DFT results

We ran DFT (r2SCAN) on TiVCrN3 [P-3m1] and found that its density of states within about 0.4 eV of the Fermi level is 0.549 states/eV per atom, its spin polarisation near the Fermi level is 36.11 % and its largest spin moment on one atom is 2.369 μB.